Ag2CuAsS4 (space group I-4, no. 82) / Boltzmann equation in r²SCAN / share of the lattice thermal conductivity that is tunnelling between modes at 300 K by the Boltzmann equation in r2SCAN: 31.00 % / ratio of the best direction's lattice thermal conductivity to the worst's at 300 K by the Boltzmann equation in r2SCAN: 1.11 / lattice thermal conductivity in its worst direction at 300 K by the Boltzmann equation in r2SCAN: 0.45 W/(m K) / mean width of the phonons, as a share of their frequency, at 300 K by the Boltzmann equation in r2SCAN: 7.10 % / mean lattice thermal conductivity in r2SCAN at 300 K: 0.48 W/(m K)
Lu3S4 (space group Cmmm, no. 65), spin-orbit: if heavy / Ziman's formula (on r²SCAN's electron-phonon coupling, with PBEsol's spin-orbit correction) / rise of the phonon-limited resistivity with temperature at 300 K in r2SCAN, with any correction for spin-orbit coupling: 0.366 % per K